Crystal	Symmetry	System	Functional	Remark	Cell volume per atom [Å3/atom]
C₁₀H₈BrNO₂S	P1̄	-	rVV10	-	11.5
Li₄OBr₂	I4/mmm	(110)-plane biaxial strain: +2%	PBEsol	-	15.1
LaMnTiPb2	I-4m2	-	r²SCAN	not the ground state; doubtful	25.6
FePtPdNi	Pmm2	(100)-plane biaxial strain: -3.6%	PBEsol	-	12.7
Sn₄S₂OSe₃Te₂	Pm	(001)-plane biaxial strain: +2.4%	rev-vdW-DF2	-	25.9
Nb₈Sn₃AuC₄	Imm2	at p = 3 GPa	r²SCAN	-	15.4
CrCo₃	Pm3̄m	-	r²SCAN	-	10.2
Au₃BiTe₄	C2/m	-	PET-OMAD-S (machine-learned potential)	-	26.1